crystal, space group, case, functional, average outward displacement of the defect's nearest neighbors [angstrom], largest atomic shift in the host crystal [angstrom]
ordered Ga0.8Al0.2As, "Cm, #8", "neutral vacant gallium site (site 1 of 4), periodic cell with 30 atoms", PBE, -0.226, 0.274